Relaxed structures from a DFT study of the etch step (*O)SiF3 + HF(g) + NH3(g) → *OH + NH3(g) + SiF4(g) (HF breaking the last Si-O back bond, with NH3 as the proton's relay; once the site has reacted with 2 HF) on α-cristobalite SiO2(101) with 4.9 NH2 per nm²

They can include metastable forms, forms that only their symmetry keeps from distorting, and reference structures, such as a clean host or a free molecule. Many lattices were held, and may come from another functional. Learned potentials proposed many of the starting structures, and made any amorphous part.

A slab (4 F, 28 H, 8 N, 56 O and 32 Si atoms), relaxed in r2SCAN+rVV10 with the first 40 atoms held:
128
Lattice="12.8567 0 0 -2.0524 12.6918 0 0 0 25" pbc="T T F"
H 7.08 2.814 6
H 3.353 5.987 6
H -0.375 9.16 6
H 8.755 12.333 6
H 1.73 0.184 6.474
H 10.859 3.357 6.474
H 7.132 6.53 6.474
H 3.405 9.703 6.474
O 5.86 1.102 7.332
O 2.133 4.275 7.332
O 11.262 7.448 7.332
O 7.535 10.621 7.332
Si 6.589 2.542 7.355
Si 2.862 5.715 7.355
Si -0.866 8.888 7.355
Si 8.264 12.061 7.355
Si 2.254 0.295 7.843
O 9.267 0.518 7.774
Si 11.383 3.467 7.843
O 5.539 3.691 7.774
Si 7.656 6.64 7.843
O 1.812 6.864 7.774
Si 3.929 9.813 7.843
O 10.941 10.037 7.774
O 0 2.816 7.898
O 9.129 5.989 7.898
O 5.402 9.162 7.898
O 1.675 12.335 7.898
Si 5.232 0.017 8.345
O 2.383 1.84 8.29
Si 1.505 3.19 8.345
O 11.512 5.013 8.29
Si 10.634 6.363 8.345
O 7.785 8.186 8.29
Si 6.907 9.536 8.345
O 4.058 11.358 8.29
O 7.806 2.577 8.414
O 4.078 5.75 8.414
O 0.351 8.923 8.414
O 9.481 12.096 8.414
Si 9.104 1.723 8.845
Si 5.374 4.894 8.848
Si 1.647 8.063 8.85
Si 10.782 11.24 8.849
O 10.41 2.672 8.871
O 6.684 5.84 8.866
O 2.953 9.017 8.866
O -0.775 12.197 8.865
O 5.28 0.633 9.843
O 1.527 3.831 9.823
O 10.705 7.004 9.818
O 6.935 10.142 9.845
O 5.14 4.308 10.331
O 1.42 7.471 10.334
O 8.905 1.161 10.357
O 10.586 10.688 10.355
Si 4.521 0.387 11.244
O 1.66 11.672 11.178
O 0.106 2.198 11.311
Si 0.905 3.611 11.288
O 9.233 5.415 11.291
Si 10.066 6.801 11.277
O 5.638 8.362 11.307
Si 6.289 9.841 11.301
O 3.485 1.609 11.5
O -0.118 4.813 11.623
O 9.082 8.041 11.57
O 5.089 10.848 11.67
Si 9.479 1.419 11.837
Si 5.703 4.426 11.841
Si 2.004 7.647 11.835
H 5.198 11.796 11.804
O 7.202 3.818 11.897
O 3.467 6.986 11.93
Si -1.745 10.866 11.873
O 10.909 0.703 12.038
O -0.297 10.191 12.076
O 2.101 9.212 12.228
O 9.6 2.97 12.258
Si 8.681 4.318 12.343
Si 1.261 10.585 12.319
O -1.629 12.424 12.312
Si 12.45 1.119 12.398
O 2.088 3.615 12.39
O 5.785 5.947 12.364
O 11.231 6.795 12.398
Si 4.982 7.358 12.4
O 7.472 9.934 12.419
O 5.605 0.346 12.469
Si 3.377 2.681 12.724
O 4.724 3.573 12.805
Si -0.307 5.931 12.791
Si 8.809 9.09 12.774
O 8.443 0.68 12.876
O 1.001 6.883 12.859
O 10.067 10.127 12.865
H 3.237 12.393 13.14
N 1.656 11.306 13.817
N -0.184 1.798 13.945
N 8.827 4.97 13.91
N 5.068 8.033 13.939
H 8.58 5.956 14.008
H 8.266 11.922 13.991
H -0.357 2.795 14.066
H 1.235 12.193 14.084
N 3.141 1.889 14.217
H 5.359 8.976 14.152
Si 7.746 0.97 14.278
F 6.835 2.245 14.345
N -0.562 5.178 14.3
N 8.617 8.277 14.255
H 2.176 1.86 14.531
H 11.321 5.095 14.579
H 1.828 10.717 14.619
H 8.411 4.445 14.669
H 12.353 1.288 14.756
H 5.021 7.47 14.773
H 9.442 8.126 14.82
H 7.827 8.549 14.833
F 4.903 12.417 14.802
H 9.326 11.145 14.946
N 8.419 11.602 14.945
H 3.772 2.112 14.973
H 0.024 5.433 15.08
F 8.877 1.269 15.352
H 7.331 10.638 15.374
H 8.447 12.416 15.548
F 6.639 9.965 15.661

A slab (4 F, 28 H, 8 N, 56 O and 32 Si atoms), relaxed in r2SCAN+rVV10 with the first 40 atoms held:
128
Lattice="12.8567 0 0 -2.0524 12.6918 0 0 0 25" pbc="T T F"
H 7.08 2.814 6
H 3.353 5.987 6
H -0.375 9.16 6
H 8.755 12.333 6
H 1.73 0.184 6.474
H 10.859 3.357 6.474
H 7.132 6.53 6.474
H 3.405 9.703 6.474
O 5.86 1.102 7.332
O 2.133 4.275 7.332
O 11.262 7.448 7.332
O 7.535 10.621 7.332
Si 6.589 2.542 7.355
Si 2.862 5.715 7.355
Si -0.866 8.888 7.355
Si 8.264 12.061 7.355
Si 2.254 0.295 7.843
O 9.267 0.518 7.774
Si 11.383 3.467 7.843
O 5.539 3.691 7.774
Si 7.656 6.64 7.843
O 1.812 6.864 7.774
Si 3.929 9.813 7.843
O 10.941 10.037 7.774
O 0 2.816 7.898
O 9.129 5.989 7.898
O 5.402 9.162 7.898
O 1.675 12.335 7.898
Si 5.232 0.017 8.345
O 2.383 1.84 8.29
Si 1.505 3.19 8.345
O 11.512 5.013 8.29
Si 10.634 6.363 8.345
O 7.785 8.186 8.29
Si 6.907 9.536 8.345
O 4.058 11.358 8.29
O 7.806 2.577 8.414
O 4.078 5.75 8.414
O 0.351 8.923 8.414
O 9.481 12.096 8.414
Si 5.375 4.894 8.846
Si 1.649 8.065 8.849
Si 10.78 11.243 8.844
Si 9.102 1.714 8.867
O 10.407 2.671 8.866
O 6.682 5.845 8.866
O 2.956 9.015 8.867
O -0.773 12.194 8.867
O 5.281 0.634 9.836
O 1.529 3.806 9.834
O 10.691 7.029 9.814
O 6.924 10.171 9.828
O 5.135 4.329 10.335
O 1.437 7.494 10.347
O 10.57 10.683 10.347
O 8.92 1.139 10.375
Si 4.533 0.37 11.236
O 9.281 5.361 11.247
O 1.671 11.653 11.166
O 0.077 2.181 11.324
Si 0.909 3.577 11.302
Si 10.083 6.755 11.274
O 5.696 8.332 11.259
Si 6.28 9.846 11.271
O 3.495 1.587 11.504
O -0.093 4.799 11.632
O 9.045 7.943 11.649
O 5.054 10.79 11.683
O 7.232 3.829 11.845
Si 5.73 4.408 11.835
Si 9.432 1.376 11.898
Si 2.008 7.664 11.85
Si -1.735 10.863 11.853
O 3.487 7.031 11.96
O -0.295 10.173 12.031
H 5.134 11.714 11.963
O 10.882 0.647 12.107
O 9.658 2.948 12.211
Si 8.724 4.267 12.315
O 2.096 9.219 12.291
Si 1.249 10.597 12.325
O -1.637 12.411 12.318
O 5.641 0.33 12.427
Si 12.423 1.102 12.414
O 2.092 3.571 12.407
O 5.804 5.933 12.385
O 11.259 6.787 12.382
Si 5.027 7.349 12.359
O 7.495 9.967 12.352
Si 3.399 2.657 12.732
Si 8.81 9.106 12.731
O 4.75 3.552 12.791
Si -0.288 5.916 12.794
O 10.08 10.103 12.846
O 8.417 0.682 12.942
O 1.024 6.869 12.867
H 3.262 12.522 13.199
N 1.561 11.355 13.816
N 8.886 4.994 13.858
H 8.519 5.938 13.906
N 5.248 8.079 13.9
H 8.455 11.809 13.871
N -0.185 1.784 13.957
H 4.943 9.047 13.963
H 1.183 12.28 14.015
H -0.383 2.776 14.077
N 3.188 1.876 14.226
F 7.72 2.552 14.316
N -0.559 5.18 14.305
N 8.501 8.59 14.345
Si 7.68 0.907 14.426
H 7.562 8.209 14.473
F 5.472 11.888 14.53
H 2.267 1.921 14.642
H 8.484 4.441 14.606
H 11.323 5.088 14.577
H 7.012 11.443 14.61
H 4.872 7.569 14.69
H 1.671 10.811 14.658
N 8.054 11.413 14.726
H 12.406 1.278 14.789
H 9.196 8.025 14.816
H 8.361 10.419 14.833
H 3.941 1.888 14.9
F 6.158 0.987 14.98
H 0.036 5.398 15.089
H 8.278 12.004 15.522
F 8.782 0.885 15.629

A slab (4 F, 28 H, 8 N, 56 O and 32 Si atoms), relaxed in r2SCAN+rVV10 with the first 40 atoms held:
128
Lattice="12.8567 0 0 -2.0524 12.6918 0 0 0 25" pbc="T T F"
H 7.08 2.814 6
H 3.353 5.987 6
H -0.375 9.16 6
H 8.755 12.333 6
H 1.73 0.184 6.474
H 10.859 3.357 6.474
H 7.132 6.53 6.474
H 3.405 9.703 6.474
O 5.86 1.102 7.332
O 2.133 4.275 7.332
O 11.262 7.448 7.332
O 7.535 10.621 7.332
Si 6.589 2.542 7.355
Si 2.862 5.715 7.355
Si -0.866 8.888 7.355
Si 8.264 12.061 7.355
Si 2.254 0.295 7.843
O 9.267 0.518 7.774
Si 11.383 3.467 7.843
O 5.539 3.691 7.774
Si 7.656 6.64 7.843
O 1.812 6.864 7.774
Si 3.929 9.813 7.843
O 10.941 10.037 7.774
O 0 2.816 7.898
O 9.129 5.989 7.898
O 5.402 9.162 7.898
O 1.675 12.335 7.898
Si 5.232 0.017 8.345
O 2.383 1.84 8.29
Si 1.505 3.19 8.345
O 11.512 5.013 8.29
Si 10.634 6.363 8.345
O 7.785 8.186 8.29
Si 6.907 9.536 8.345
O 4.058 11.358 8.29
O 7.806 2.577 8.414
O 4.078 5.75 8.414
O 0.351 8.923 8.414
O 9.481 12.096 8.414
Si 5.375 4.895 8.842
Si 10.777 11.238 8.837
Si 9.101 1.717 8.861
O 10.41 2.669 8.867
O 6.682 5.847 8.868
Si 1.651 8.065 8.853
O 2.958 9.017 8.867
O -0.777 12.193 8.869
O 5.269 0.652 9.83
O 1.539 3.791 9.847
O 10.674 7.027 9.818
O 6.98 10.16 9.827
O 5.129 4.335 10.329
O 10.542 10.63 10.316
O 8.902 1.151 10.368
O 1.467 7.493 10.355
O 1.765 11.632 11.163
Si 4.611 0.352 11.274
Si 0.968 3.589 11.341
O 9.368 5.34 11.313
Si 10.13 6.756 11.307
O 5.646 8.482 11.333
Si 6.395 9.909 11.304
O 0.156 2.187 11.399
O 3.623 1.568 11.659
O -0.029 4.809 11.685
O 9.086 7.919 11.739
O 5.376 11.088 11.72
O 7.264 3.862 11.775
Si 5.772 4.466 11.805
Si 2.067 7.679 11.849
Si -1.668 10.809 11.781
Si 9.46 1.356 11.875
O -0.226 10.118 11.867
O 10.932 0.659 11.981
O 3.54 7.027 11.962
H 5.853 11.859 12.113
O -1.53 12.377 12.16
O 9.651 2.909 12.265
Si 8.737 4.249 12.335
O 5.896 6.008 12.3
O 2.201 9.241 12.255
Si 1.272 10.571 12.302
Si 12.469 1.01 12.357
O 2.168 3.597 12.431
O 11.339 6.82 12.371
Si 5.064 7.392 12.382
O 7.619 9.989 12.371
H 4.126 12.091 12.39
O 5.715 0.256 12.463
Si 3.482 2.714 12.796
O 4.798 3.665 12.81
Si -0.22 5.954 12.824
Si 8.91 9.116 12.806
O 8.511 0.559 12.92
O 1.09 6.907 12.885
O 10.206 10.087 12.851
H 8.04 11.779 13.774
N 8.835 4.912 13.908
N 5.294 8.046 13.948
N 1.295 11.2 13.878
H 8.457 5.849 13.995
H 0.9 12.126 14.015
N 12.534 1.328 14.051
F 7.489 2.385 14.089
H 5.043 9.021 14.075
N 3.235 1.973 14.321
H 12.096 2.198 14.346
Si 7.593 0.771 14.378
H 0.63 1.324 14.413
N -0.49 5.267 14.355
N 8.614 8.69 14.437
H 2.176 11.159 14.375
F 5.48 11.799 14.454
H 8.424 4.322 14.623
H 11.397 5.102 14.602
H 7.673 8.34 14.611
H 9.341 12.436 14.6
H 4.074 1.514 14.676
H 4.941 7.509 14.73
N 8.515 11.805 14.684
H 9.303 8.134 14.926
H 8.753 10.834 14.93
H 2.9 2.599 15.044
F 6.148 0.828 15.132
H 0.043 5.593 15.145
H 7.843 12.225 15.338
F 8.726 0.903 15.553

A slab (4 F, 28 H, 8 N, 56 O and 32 Si atoms), relaxed in r2SCAN+rVV10 with the first 40 atoms held:
128
Lattice="12.8567 0 0 -2.0524 12.6918 0 0 0 25" pbc="T T F"
H 7.08 2.814 6
H 3.353 5.987 6
H -0.375 9.16 6
H 8.755 12.333 6
H 1.73 0.184 6.474
H 10.859 3.357 6.474
H 7.132 6.53 6.474
H 3.405 9.703 6.474
O 5.86 1.102 7.332
O 2.133 4.275 7.332
O 11.262 7.448 7.332
O 7.535 10.621 7.332
Si 6.589 2.542 7.355
Si 2.862 5.715 7.355
Si -0.866 8.888 7.355
Si 8.264 12.061 7.355
Si 2.254 0.295 7.843
O 9.267 0.518 7.774
Si 11.383 3.467 7.843
O 5.539 3.691 7.774
Si 7.656 6.64 7.843
O 1.812 6.864 7.774
Si 3.929 9.813 7.843
O 10.941 10.037 7.774
O 0 2.816 7.898
O 9.129 5.989 7.898
O 5.402 9.162 7.898
O 1.675 12.335 7.898
Si 5.232 0.017 8.345
O 2.383 1.84 8.29
Si 1.505 3.19 8.345
O 11.512 5.013 8.29
Si 10.634 6.363 8.345
O 7.785 8.186 8.29
Si 6.907 9.536 8.345
O 4.058 11.358 8.29
O 7.806 2.577 8.414
O 4.078 5.75 8.414
O 0.351 8.923 8.414
O 9.481 12.096 8.414
Si 5.376 4.893 8.846
Si 1.65 8.064 8.85
Si 10.776 11.238 8.843
Si 9.102 1.717 8.851
O 10.408 2.673 8.868
O 6.682 5.847 8.869
O 2.954 9.019 8.869
O -0.774 12.191 8.868
O 5.256 0.624 9.846
O 1.568 3.872 9.807
O 10.671 6.999 9.829
O 6.936 10.165 9.828
O 8.903 1.139 10.348
O 5.173 4.309 10.337
O 1.456 7.475 10.344
O 10.546 10.642 10.326
Si 4.634 0.357 11.315
O 0.462 2.071 11.293
Si 1.051 3.572 11.301
O 9.416 5.246 11.313
Si 10.143 6.689 11.317
O 5.634 8.447 11.315
Si 6.39 9.878 11.319
O 1.817 11.618 11.271
O 11.145 0.721 11.711
O 3.609 1.554 11.681
O -0.068 4.66 11.716
Si 9.622 1.251 11.79
O 7.293 3.795 11.849
Si 5.811 4.427 11.816
Si 2.07 7.606 11.835
O 9.092 7.822 11.777
O -0.196 10.037 11.801
Si -1.642 10.747 11.791
O 5.391 11.04 11.833
O 3.548 6.962 11.907
H 5.943 11.798 12.19
O -1.449 12.293 12.244
Si 12.629 0.992 12.283
O 9.659 2.788 12.312
Si 8.797 4.156 12.339
O 5.919 5.973 12.301
O 2.183 9.153 12.307
O 7.644 9.902 12.339
Si 1.278 10.502 12.315
O 2.269 3.715 12.36
O 11.368 6.734 12.366
Si 5.061 7.347 12.352
O 5.735 0.376 12.507
H 4.242 12.272 12.463
O 8.827 0.297 12.83
Si 3.49 2.736 12.78
O 4.858 3.609 12.836
Si -0.21 5.848 12.82
Si 8.921 9.052 12.823
O 10.25 9.981 12.841
O 1.114 6.784 12.855
H 7.34 12.609 13.612
N 12.586 1.492 13.922
N 8.924 4.807 13.92
N 5.237 7.994 13.929
N 1.322 11.152 13.887
H 8.552 5.745 14.032
H 0.876 12.05 14.035
H 12.197 2.417 14.087
H 4.907 8.945 14.053
N 3.083 2.065 14.302
H 0.653 1.468 14.35
N -0.462 5.192 14.372
N 8.598 8.617 14.436
F 7.175 1.869 14.578
H 11.423 5.028 14.614
H 7.661 8.277 14.625
H 8.566 4.222 14.665
H 4.912 7.424 14.7
H 1.144 10.539 14.669
F 4.998 11.893 14.683
H 9.134 12.619 14.719
H 3.796 1.504 14.753
H 8.441 11.112 14.771
N 8.252 12.112 14.827
H 2.724 2.731 14.976
H 9.297 8.161 15.003
H 0.039 5.593 15.151
Si 6.835 0.578 15.38
H 7.906 12.3 15.763
F 5.352 0.667 15.886
F 7.765 0.58 16.65

A slab (4 F, 28 H, 8 N, 56 O and 32 Si atoms), relaxed in r2SCAN+rVV10 with the first 40 atoms held:
128
Lattice="12.8567 0 0 -2.0524 12.6918 0 0 0 25" pbc="T T F"
H 7.08 2.814 6
H 3.353 5.987 6
H -0.375 9.16 6
H 8.755 12.333 6
H 1.73 0.184 6.474
H 10.859 3.357 6.474
H 7.132 6.53 6.474
H 3.405 9.703 6.474
O 5.86 1.102 7.332
O 2.133 4.275 7.332
O 11.262 7.448 7.332
O 7.535 10.621 7.332
Si 6.589 2.542 7.355
Si 2.862 5.715 7.355
Si -0.866 8.888 7.355
Si 8.264 12.061 7.355
Si 2.254 0.295 7.843
O 9.267 0.518 7.774
Si 11.383 3.467 7.843
O 5.539 3.691 7.774
Si 7.656 6.64 7.843
O 1.812 6.864 7.774
Si 3.929 9.813 7.843
O 10.941 10.037 7.774
O 0 2.816 7.898
O 9.129 5.989 7.898
O 5.402 9.162 7.898
O 1.675 12.335 7.898
Si 5.232 0.017 8.345
O 2.383 1.84 8.29
Si 1.505 3.19 8.345
O 11.512 5.013 8.29
Si 10.634 6.363 8.345
O 7.785 8.186 8.29
Si 6.907 9.536 8.345
O 4.058 11.358 8.29
O 7.806 2.577 8.414
O 4.078 5.75 8.414
O 0.351 8.923 8.414
O 9.481 12.096 8.414
Si 9.103 1.723 8.845
Si 5.374 4.894 8.847
Si 1.648 8.063 8.849
Si 10.782 11.241 8.849
O 10.41 2.672 8.87
O 6.684 5.841 8.865
O 2.954 9.016 8.866
O -0.775 12.197 8.864
O 5.276 0.636 9.841
O 1.524 3.834 9.822
O 10.703 7.002 9.819
O 6.937 10.138 9.847
O 5.139 4.308 10.329
O 1.42 7.468 10.332
O 8.906 1.162 10.357
O 10.592 10.691 10.356
Si 4.511 0.405 11.242
O 1.636 11.697 11.181
O 0.083 2.223 11.315
Si 0.895 3.629 11.287
O 9.204 5.443 11.302
Si 10.054 6.82 11.275
O 5.626 8.378 11.323
Si 6.279 9.856 11.302
O 3.485 1.637 11.489
O -0.119 4.842 11.613
O 9.087 8.077 11.554
O 5.083 10.875 11.643
Si 9.472 1.435 11.838
Si 5.696 4.442 11.841
Si 1.994 7.659 11.834
H 5.197 11.824 11.769
O 7.192 3.825 11.907
Si -1.75 10.887 11.876
O 3.45 6.985 11.951
O 10.897 0.716 12.057
O -0.306 10.21 12.1
O 9.597 2.99 12.242
O 2.095 9.229 12.201
Si 8.671 4.331 12.346
O 5.784 5.967 12.346
Si 1.257 10.6 12.319
O -1.633 12.449 12.3
Si 12.44 1.139 12.403
O 2.074 3.628 12.392
O 11.214 6.809 12.401
Si 4.965 7.372 12.409
O 7.455 9.946 12.429
O 5.591 0.359 12.469
Si 3.369 2.7 12.721
O 4.709 3.603 12.807
Si -0.318 5.95 12.788
Si 8.803 9.111 12.767
O 8.426 0.707 12.873
O 0.982 6.913 12.862
O 10.048 10.163 12.865
H 3.222 12.396 13.131
N 1.678 11.307 13.816
N 8.823 4.968 13.919
N 5.002 8.063 13.944
N -0.186 1.815 13.95
H 8.546 5.945 14.028
H 8.25 11.947 14.007
H -0.352 2.814 14.069
H 1.251 12.184 14.106
N 3.137 1.898 14.21
N 8.624 8.274 14.237
H 5.494 8.911 14.192
Si 7.72 0.98 14.273
F 6.791 2.241 14.347
N -0.569 5.186 14.293
H 2.173 1.869 14.528
H 11.314 5.097 14.57
H 1.895 10.714 14.603
H 8.43 4.424 14.677
H 12.342 1.31 14.761
H 4.778 7.527 14.767
H 9.465 8.066 14.76
F 4.899 12.413 14.796
H 7.874 8.567 14.856
H 3.773 2.115 14.964
H 9.306 11.166 14.965
N 8.395 11.615 14.958
H 0.014 5.443 15.074
F 8.847 1.293 15.349
H 7.327 10.636 15.361
F 6.653 9.935 15.639
H 8.408 12.42 15.574

A slab (4 F, 28 H, 8 N, 56 O and 32 Si atoms), relaxed in r2SCAN+rVV10 with the first 40 atoms held:
128
Lattice="12.8567 0 0 -2.0524 12.6918 0 0 0 25" pbc="T T F"
H 7.08 2.814 6
H 3.353 5.987 6
H -0.375 9.16 6
H 8.755 12.333 6
H 1.73 0.184 6.474
H 10.859 3.357 6.474
H 7.132 6.53 6.474
H 3.405 9.703 6.474
O 5.86 1.102 7.332
O 2.133 4.275 7.332
O 11.262 7.448 7.332
O 7.535 10.621 7.332
Si 6.589 2.542 7.355
Si 2.862 5.715 7.355
Si -0.866 8.888 7.355
Si 8.264 12.061 7.355
Si 2.254 0.295 7.843
O 9.267 0.518 7.774
Si 11.383 3.467 7.843
O 5.539 3.691 7.774
Si 7.656 6.64 7.843
O 1.812 6.864 7.774
Si 3.929 9.813 7.843
O 10.941 10.037 7.774
O 0 2.816 7.898
O 9.129 5.989 7.898
O 5.402 9.162 7.898
O 1.675 12.335 7.898
Si 5.232 0.017 8.345
O 2.383 1.84 8.29
Si 1.505 3.19 8.345
O 11.512 5.013 8.29
Si 10.634 6.363 8.345
O 7.785 8.186 8.29
Si 6.907 9.536 8.345
O 4.058 11.358 8.29
O 7.806 2.577 8.414
O 4.078 5.75 8.414
O 0.351 8.923 8.414
O 9.481 12.096 8.414
Si 9.104 1.722 8.845
Si 5.375 4.895 8.848
Si 1.647 8.065 8.848
Si 10.781 11.24 8.849
O 10.41 2.672 8.871
O 6.687 5.838 8.864
O 2.953 9.017 8.867
O -0.775 12.196 8.865
O 5.276 0.624 9.846
O 1.531 3.83 9.823
O 10.71 6.991 9.824
O 6.933 10.147 9.844
O 5.144 4.32 10.337
O 1.408 7.488 10.337
O 8.907 1.157 10.355
O 10.582 10.684 10.352
Si 4.52 0.364 11.245
O 5.694 8.282 11.235
O 1.645 11.656 11.177
O 0.122 2.182 11.307
Si 0.916 3.598 11.29
O 9.248 5.392 11.303
Si 10.079 6.78 11.285
Si 6.285 9.787 11.289
O 3.495 1.589 11.52
O -0.113 4.793 11.632
O 9.096 8.018 11.583
O 5.044 10.741 11.67
Si 9.487 1.395 11.836
Si 5.719 4.418 11.844
Si 2.002 7.651 11.832
H 5.111 11.694 11.804
O 7.214 3.798 11.884
O 3.478 7.022 11.895
Si -1.755 10.857 11.872
O 10.922 0.686 12.024
O -0.313 10.166 12.074
O 9.608 2.943 12.271
Si 8.691 4.29 12.346
O 2.091 9.21 12.265
Si 1.238 10.579 12.325
O -1.617 12.412 12.314
Si 12.459 1.107 12.394
O 2.102 3.606 12.387
O 5.818 5.936 12.381
O 11.244 6.777 12.407
Si 4.998 7.336 12.371
O 7.462 9.911 12.412
O 5.618 0.289 12.459
Si 3.39 2.676 12.732
O 4.739 3.564 12.802
Si -0.292 5.914 12.798
Si 8.801 9.075 12.771
O 8.458 0.644 12.871
O 1.018 6.863 12.854
O 10.044 10.131 12.859
H 3.223 12.368 13.146
N 1.617 11.323 13.817
N -0.179 1.79 13.939
N 8.818 4.935 13.919
N 5.015 7.988 13.932
H 8.488 5.894 14.028
H 8.272 11.871 14.013
H -0.348 2.788 14.059
H 4.645 8.92 14.069
H 1.211 12.228 14.052
N 3.158 1.891 14.23
N 8.596 8.242 14.243
Si 7.746 0.923 14.267
F 6.806 2.176 14.328
N -0.537 5.17 14.312
H 2.192 1.866 14.543
H 5.852 7.887 14.49
H 11.352 5.09 14.606
H 1.727 10.749 14.641
H 8.449 4.374 14.677
H 9.443 7.901 14.682
H 12.363 1.283 14.754
F 4.932 12.35 14.787
H 7.988 8.67 14.939
H 3.782 2.136 14.986
H 9.4 11.21 14.98
N 8.466 11.608 14.977
H 0.066 5.416 15.083
F 8.864 1.249 15.347
H 7.46 10.602 15.497
H 8.453 12.451 15.541
F 6.85 9.876 15.837

A slab (4 F, 28 H, 8 N, 56 O and 32 Si atoms), relaxed in r2SCAN+rVV10 with the first 40 atoms held:
128
Lattice="12.8567 0 0 -2.0524 12.6918 0 0 0 25" pbc="T T F"
H 7.08 2.814 6
H 3.353 5.987 6
H -0.375 9.16 6
H 8.755 12.333 6
H 1.73 0.184 6.474
H 10.859 3.357 6.474
H 7.132 6.53 6.474
H 3.405 9.703 6.474
O 5.86 1.102 7.332
O 2.133 4.275 7.332
O 11.262 7.448 7.332
O 7.535 10.621 7.332
Si 6.589 2.542 7.355
Si 2.862 5.715 7.355
Si -0.866 8.888 7.355
Si 8.264 12.061 7.355
Si 2.254 0.295 7.843
O 9.267 0.518 7.774
Si 11.383 3.467 7.843
O 5.539 3.691 7.774
Si 7.656 6.64 7.843
O 1.812 6.864 7.774
Si 3.929 9.813 7.843
O 10.941 10.037 7.774
O 0 2.816 7.898
O 9.129 5.989 7.898
O 5.402 9.162 7.898
O 1.675 12.335 7.898
Si 5.232 0.017 8.345
O 2.383 1.84 8.29
Si 1.505 3.19 8.345
O 11.512 5.013 8.29
Si 10.634 6.363 8.345
O 7.785 8.186 8.29
Si 6.907 9.536 8.345
O 4.058 11.358 8.29
O 7.806 2.577 8.414
O 4.078 5.75 8.414
O 0.351 8.923 8.414
O 9.481 12.096 8.414
Si 9.103 1.722 8.838
Si 1.649 8.065 8.848
Si 10.781 11.239 8.85
O 10.409 2.674 8.872
Si 5.375 4.893 8.852
O 6.686 5.839 8.867
O 2.954 9.018 8.867
O -0.775 12.196 8.865
O 5.285 0.628 9.845
O 1.549 3.847 9.815
O 10.664 6.99 9.832
O 6.926 10.16 9.835
O 8.896 1.136 10.335
O 5.162 4.314 10.345
O 1.424 7.482 10.338
O 10.59 10.667 10.348
O 5.704 8.284 11.226
O 1.698 11.638 11.181
Si 4.547 0.36 11.253
O 0.227 2.162 11.311
Si 0.966 3.601 11.292
O 9.297 5.338 11.346
Si 10.079 6.758 11.313
Si 6.299 9.791 11.283
O 3.506 1.57 11.535
O -0.088 4.771 11.645
O 9.059 7.951 11.683
O 5.05 10.725 11.691
Si 9.55 1.323 11.788
Si 2.035 7.631 11.828
H 5.111 11.682 11.793
O 11.01 0.664 11.873
O 7.24 3.771 11.897
Si 5.747 4.391 11.852
O 3.508 6.985 11.884
Si -1.713 10.825 11.859
O -0.267 10.128 12.026
O 9.624 2.859 12.281
Si 5.032 7.32 12.35
O 2.136 9.186 12.27
Si 1.274 10.554 12.314
O -1.55 12.379 12.293
Si 12.515 1.068 12.355
O 2.166 3.64 12.373
Si 8.729 4.218 12.363
O 5.832 5.91 12.399
O 11.281 6.774 12.394
O 7.49 9.931 12.378
O 5.656 0.31 12.457
Si 3.416 2.666 12.739
O 8.584 0.49 12.816
O 4.787 3.522 12.821
Si -0.265 5.904 12.799
Si 8.817 9.11 12.802
O 1.055 6.843 12.856
O 10.107 10.09 12.856
H 3.281 12.403 13.159
N 1.616 11.298 13.817
N -0.207 1.723 13.921
N 5.189 8.059 13.863
H -0.388 2.718 14.045
N 8.869 4.824 13.955
H 4.77 8.968 14.004
H 1.207 12.206 14.028
H 8.535 5.772 14.09
N 3.143 1.888 14.234
Si 8.115 0.567 14.323
N -0.518 5.173 14.317
N 8.58 8.522 14.382
H 2.163 1.828 14.499
H 11.371 5.077 14.605
H 7.717 8.028 14.587
H 1.644 10.72 14.645
H 12.267 1.201 14.699
F 7.384 1.909 14.688
H 8.491 4.243 14.694
H 5.279 7.545 14.731
F 5.112 12.06 14.702
H 9.361 8.117 14.88
H 3.712 2.17 15.019
H 0.08 5.416 15.092
F 9.345 0.459 15.308
H 7.541 9.902 15.728
H 6.027 10.47 16.014
N 6.777 9.913 16.408
F 6.341 7.45 16.489
H 6.473 8.455 16.531
H 7.1 10.38 17.247
